- intermetallic SrZnIn₂Sn (I4mm, #107): OFR2 calculated band gap 0.0 eV
- Mo3AlCN (P-3m1), on the lattice of Ti3AlCN: HSE06 calculated band gap 0.0 eV